Q: What does HSE06 hybrid DFT give for a chromium substitutional on zirconium in Cs<sub>2</sub>Ac<sub>2</sub>ZrSe<sub>6</sub> in C2/m, monoclinic?
A: The transition level above valence band (+1/-1) is 0.74 eV, the transition level below conduction band (+1/-1) is 1.94 eV, the transition level above valence band (-1/-2) is 2.28 eV and the transition level below conduction band (-1/-2) is 0.41 eV.

Q: What does r2SCAN with HSE06 band edges give for a magnesium substitutional on gallium in BiGaTeO<sub>6</sub> in P312, trigonal?
A: The transition level above valence band (0/-1) is 0.01 eV and the transition level below conduction band (0/-1) is 3.57 eV.

Task: estimate the HSE06 hybrid DFT result for an arsenic vacancy in Rb<sub>2</sub>Mg<sub>5</sub>As<sub>4</sub> in Cmcm, orthorhombic (site 8f at 0 0.27 0.1).
Answer: transition level above valence band (+3/+2) 0.01 eV, transition level below conduction band (+3/+2) 2.09 eV, transition level above valence band (+2/+1) 0.40 eV, transition level below conduction band (+2/+1) 1.70 eV, transition level above valence band (+1/0) 1.81 eV and transition level below conduction band (+1/0) 0.29 eV

Task: estimate the DD-RSH-CAM result for a tantalum substitutional on cadmium in wurtzite cadmium(II) selenide (remark: further charges may be stable).
Answer: transition level above valence band (+3/+2) 0.84 eV, transition level below conduction band (+3/+2) 1.26 eV, transition level above valence band (+2/+1) 1.22 eV and transition level below conduction band (+2/+1) 0.89 eV